{"compound": "CuAsO4", "space_group": "C2/m, #12", "method": "r2SCAN+rVV10", "elastic stiffness constant C11 [GPa]": 81.9, "elastic stiffness constant C12 [GPa]": 47.4, "elastic stiffness constant C13 [GPa]": 55.6, "elastic stiffness constant C22 [GPa]": 532, "elastic stiffness constant C23 [GPa]": 51.4, "elastic stiffness constant C33 [GPa]": 142}
{"compound": "La2Si2O7 (lanthanum disilicate)", "space_group": "P1, #1", "method": "r²SCAN", "elastic stiffness constant C45 [GPa]": -2.8, "elastic stiffness constant C46 [GPa]": -0.2, "elastic stiffness constant C56 [GPa]": -3.9}
{"compound": "La3Rh4Si4", "space_group": "Immm, #71", "method": "r²SCAN", "elastic stiffness constant C44 [GPa]": 48.4, "elastic stiffness constant C55 [GPa]": 47.4, "elastic stiffness constant C66 [GPa]": 69.1}
{"compound": "YHf4S8", "space_group": "R-3m", "method": "r²SCAN", "elastic stiffness constant C11 [GPa]": 157, "elastic stiffness constant C12 [GPa]": 34.8, "elastic stiffness constant C13 [GPa]": 35.4, "elastic stiffness constant C33 [GPa]": 81.8, "elastic stiffness constant C44 [GPa]": 38.7, "elastic stiffness constant C14 [GPa]": -13.8}
{"compound": "Na2Pt(OH)6", "space_group": "P-3", "method": "r2SCAN+rVV10", "elastic stiffness constant C15 [GPa]": 4.2}
{"compound": "AgTeO3", "space_group": "P2_1/c, #14", "method": "r²SCAN", "elastic stiffness constant C11 [GPa]": 94.0, "elastic stiffness constant C12 [GPa]": 71.1, "elastic stiffness constant C13 [GPa]": 66.8, "elastic stiffness constant C22 [GPa]": 122, "elastic stiffness constant C23 [GPa]": 47.5, "elastic stiffness constant C33 [GPa]": 75.6}
{"compound": "Li2Ca4Si4O13", "space_group": "P-1", "method": "r²SCAN", "elastic stiffness constant C45 [GPa]": 0.6, "elastic stiffness constant C46 [GPa]": 0.1, "elastic stiffness constant C56 [GPa]": -5.8}
{"compound": "La2Mg3Ni2In", "space_group": "Cm, #8", "method": "r²SCAN", "elastic stiffness constant C11 [GPa]": 107, "elastic stiffness constant C12 [GPa]": 35.6, "elastic stiffness constant C13 [GPa]": 37.6, "elastic stiffness constant C22 [GPa]": 82.2, "elastic stiffness constant C23 [GPa]": 53.2, "elastic stiffness constant C33 [GPa]": 82.0}
{"compound": "RbF·H2O", "space_group": "Pnma, #62", "method": "r²SCAN", "elastic stiffness constant C44 [GPa]": 7.9, "elastic stiffness constant C55 [GPa]": 14.9, "elastic stiffness constant C66 [GPa]": 6.2}
{"compound": "Rb2PbThSe4", "space_group": "P2/m", "method": "r2SCAN+rVV10", "elastic stiffness constant C11 [GPa]": 67.8, "elastic stiffness constant C12 [GPa]": 21.0, "elastic stiffness constant C13 [GPa]": 23.9, "elastic stiffness constant C22 [GPa]": 70.4, "elastic stiffness constant C23 [GPa]": 23.2, "elastic stiffness constant C33 [GPa]": 54.4}
{"compound": "RbEuSiS4", "space_group": "P212121", "method": "r2SCAN+rVV10", "elastic stiffness constant C44 [GPa]": 11.3, "elastic stiffness constant C55 [GPa]": 7.0, "elastic stiffness constant C66 [GPa]": 15.3}
{"compound": "CuInSiSe4", "space_group": "I-4", "method": "r2SCAN+rVV10", "elastic stiffness constant C16 [GPa]": -1.3}
{"compound": "BaSrCa2Se4", "space_group": "P2/m", "method": "r2SCAN+rVV10", "elastic stiffness constant C44 [GPa]": 38.9, "elastic stiffness constant C55 [GPa]": 39.0, "elastic stiffness constant C66 [GPa]": 29.7, "elastic stiffness constant C15 [GPa]": -10.7, "elastic stiffness constant C25 [GPa]": 10.8, "elastic stiffness constant C35 [GPa]": 0.1}
{"compound": "Mg3Pd2In", "space_group": "P4/mmm", "method": "r²SCAN", "elastic stiffness constant C11 [GPa]": 107, "elastic stiffness constant C12 [GPa]": 47.7, "elastic stiffness constant C13 [GPa]": 66.6, "elastic stiffness constant C33 [GPa]": 79.3, "elastic stiffness constant C44 [GPa]": 37.0, "elastic stiffness constant C66 [GPa]": 43.2}
{"compound": "Pu2Pt2In", "space_group": "P4/mbm", "method": "r²SCAN", "elastic stiffness constant C11 [GPa]": 137, "elastic stiffness constant C12 [GPa]": 81.9, "elastic stiffness constant C13 [GPa]": 83.7, "elastic stiffness constant C33 [GPa]": 132, "elastic stiffness constant C44 [GPa]": 45.4, "elastic stiffness constant C66 [GPa]": 42.6}
{"compound": "Ca3MnFe2O8", "space_group": "P2_1, #4", "method": "r2SCAN+U", "elastic stiffness constant C44 [GPa]": 77.1, "elastic stiffness constant C55 [GPa]": 79.0, "elastic stiffness constant C66 [GPa]": 61.2, "elastic stiffness constant C15 [GPa]": -0.3, "elastic stiffness constant C25 [GPa]": -1.0, "elastic stiffness constant C35 [GPa]": 0.5}